Simulation summary

Crystal & Space group & Method & Long-wavelength limit of the optical refractive index n$_∞$ & Clamped-ion dielectric permittivity ε(∞) & n at 589 nm & Static electronic birefringence & Δn at 589 nm & Abbe number \\
\hline
K$_3$YSi$_2$O$_7$ & P6$_3$/mmc, #194 & r2SCAN shifted to the HSE06 gap & 1.60 & 2.56 & 1.62 & 0.004 & 0.005 & 61 \\
RbBiF$_4$ & Pmmn, #59 & r2SCAN shifted to the HSE06 gap & 1.62 & 2.61 & 1.64 & 0.016 & 0.017 & 45 \\